Simulation summary

* Ti$_3$Nb$_3$GeSi$_2$ (P$\bar{6}$2m): r²SCAN bulk elastic modulus 174 GPa
* Al$_4$NP$_3$ (Cm), O-on-N substitution, 16.7% O: r²SCAN (remark: doubtful: the result may have an error that comes from the set-up or the analysis) average nearest-neighbor distance at the 4-coordinate dopant site 2.200 Å